Q: What does PBEsol give for the manganese impurity atom on the (100) facet of copper in Fm$\bar{3}$m (unreconstructed, with the step along [011], on the vicinal (9 -1 1) surface with terraces 11.4 Å wide, one Mn per 7.6 Å of step, with Mn attached to the step as an adatom)?
A: The local magnetic moment on Mn is 4.1 μB.